Computed values

monoclinic Mg1 O6 Rh2 Ti1 (Pc) / r2SCAN+U, Reuss's bound at 300 K / r2SCAN+U Reuss bulk modulus B$_R$ at 300 K: 207.4 GPa